Computed values

At the DFT (PBE) level, Ba2SrAl3Ge3H3 (space group R3) shows an arithmetic mean of the Voigt and Reuss shear moduli of 36.48 GPa, a polycrystalline Young's modulus (Hill) of 86.90 GPa, a Γ-point frequency of the computational cell's topmost phonon branch of 1239 1/cm, an E_mix (ref. BaAlGeH and SrAlGeH, both P3m1) of 2.205 meV per atom, a Poisson's ratio (Voigt–Reuss–Hill average) of 0.191 and a longitudinal wave velocity of the polycrystalline aggregate of 4.688 km s⁻¹.
According to DFT (PBEsol), lithium antimonide (space group Fm-3m) has an average electron effective mass of 0.37 mₑ.
At the DFT (PBEsol) level, YNiSb (space group F-43m) (+3.6% biaxial strain in the (001) plane, other dimensions held) shows a strain energy Es of 37.54 meV per atom and an average of the two in-plane principal stresses (tension taken as positive) of 7.522 GPa.
At the DFT (PBEsol) level, LaIn3 (space group Pm-3m) (+1.5% uniaxial strain along [110]) (remark: doubtful) shows a mean Fermi velocity ⟨vF⟩ of 5.777 10⁵ m/s.